{"formula": "SrRhGe3", "sg": "I4mm, no. 107", "xc": "DFT-r2SCAN", "reflectance (λ = 450 nm) [%]": 45, "reflectance (λ = 550 nm) [%]": 45, "reflectance (λ = 633 nm) [%]": 63, "reflectance (λ = 650 nm) [%]": 65}